## GeAs4Te7 in P-3m1
r²SCAN+D4 results
volumetric mass density: 6.26 g/cm3
formation energy ΔE_cp relative to the most competing phases: 27 meV per atom

## YAG (Al5Y3O12) in Ia-3d
r²SCAN results
volumetric mass density: 4.55 g/cm3
formation energy ΔE_cp relative to the most competing phases: -21 meV per atom
cohesive energy per atom: 6.80 eV per atom
experiment: density 4.55 g/cm³ (YAG)

## V5S4 in I4/m
GGA-PBEsol results
volumetric mass density: 5.21 g/cm3
formation energy ΔE_cp relative to the most competing phases: -60 meV per atom
total density of states (TDOS) at E_F: 0.60 per eV per atom

## InHf2ZrN2 in P63/mmc
r²SCAN results
volumetric mass density: 10.79 g/cm3
cohesive energy per atom: 6.45 eV per atom
total density of states (TDOS) at E_F: 0.469 per eV per atom

## orthorhombic CdHgSeS in I212121
r²SCAN results
volumetric mass density: 6.43 g/cm3
formation energy ΔE_cp relative to the most competing phases: 33 meV per atom
cohesive energy per atom: 2.26 eV per atom

## trigonal Al3Pt2 in P-3m1
r²SCAN results
volumetric mass density: 9.82 g/cm3
formation energy ΔE_cp relative to the most competing phases: -59 meV per atom
cohesive energy per atom: 5.51 eV per atom
total density of states (TDOS) at E_F: 0.17 per eV per atom
experiment: Al3Pt2 (phase not stated): density 9.862 g/cm³ (phase stable below 1794 K, X-ray)

## hexagonal SnRuGd in P-62m
r²SCAN results
volumetric mass density: 9.81 g/cm3
formation energy ΔE_cp relative to the most competing phases: 65 meV per atom
cohesive energy per atom: 5.04 eV per atom
total density of states (TDOS) at E_F: 0.70 per eV per atom

## TlScSe2 in R-3m
r²SCAN+rVV10 results
volumetric mass density: 6.59 g/cm3
formation energy ΔE_cp relative to the most competing phases: -45 meV per atom
cohesive energy per atom: 4.45 eV per atom

## tetragonal CdCa2N2 in I4/mmm
r²SCAN results
volumetric mass density: 4.28 g/cm3
formation energy ΔE_cp relative to the most competing phases: 4 meV per atom
cohesive energy per atom: 3.65 eV per atom

## triclinic V2MgCu2O8 in P-1
r²SCAN+U results
volumetric mass density: 4.12 g/cm3

## rhombohedral Y3Se4 in R3m
vdW-DF-cx results
volumetric mass density: 5.23 g/cm3
total density of states (TDOS) at E_F: 0.25 per eV per atom

## BiPtTe in Pmn21
r²SCAN+rVV10 results
volumetric mass density: 11.30 g/cm3
formation energy ΔE_cp relative to the most competing phases: 15 meV per atom
cohesive energy per atom: 4.08 eV per atom
total density of states (TDOS) at E_F: 0.51 per eV per atom
experiment: BiPtTe (maslovite, Pa-3): density 11.81 g/cm³

## monoclinic Ga2Te3 in Cc
r²SCAN+rVV10 results
volumetric mass density: 5.52 g/cm3
formation energy ΔE_cp relative to the most competing phases: -3 meV per atom
cohesive energy per atom: 3.08 eV per atom
experiment: Ga2Te3 (F-43m): cohesive energy 3.04 eV per atom (heats of formation); Ga2Te3 (sphalerite, F-43m): density 5.75 g/cm³

## 3R-AlCuO2
r²SCAN results
volumetric mass density: 5.14 g/cm3
formation energy ΔE_cp relative to the most competing phases: -27 meV per atom
cohesive energy per atom: 5.58 eV per atom
experiment: density 5.104 g/cm³ (rhombohedral, X-ray)

## orthorhombic ZnDyCsTe3 in Cmcm
r²SCAN+rVV10 results
volumetric mass density: 5.81 g/cm3
formation energy ΔE_cp relative to the most competing phases: -22 meV per atom
experiment: density 5.803 g/cm³ (orthorhombic, 153 K, calculated from X-ray cell)

## Pd8AuTe2 in Pnma
r²SCAN results
volumetric mass density: 11.89 g/cm3
formation energy ΔE_cp relative to the most competing phases: 42 meV per atom
cohesive energy per atom: 3.89 eV per atom
total density of states (TDOS) at E_F: 0.44 per eV per atom